Computed values

With HSE06 on r²SCAN geometries, we obtain for a Zn atom (bonded to 5 O; to 4 O without the defect; 3.50 Å from the defect) at an O vacancy holding two H (charge 0; as two H on metals; the missing O was bonded to 1 In, 1 Ga and 2 Zn; nearest metals Ga at 1.9 Å, Zn at 2.1 Å, Zn at 3.1 Å, In at 3.3 Å and In at 3.4 Å) in amorphous InGaZnO₄ generated with a cooling rate of 270 K/ps (remark: such values missed their lab check; a learned potential made the glass; includes a lasting rearrangement of the glass) a C_Q (e²qQ/h) of ⁶⁷Zn of -27.9 MHz.